PBEsol, Reuss's bound at 300 K gives monoclinic TaSbAs (space group C2/m, no. 12) a Reuss-averaged bulk modulus at 300 K (PBEsol) of 117 GPa.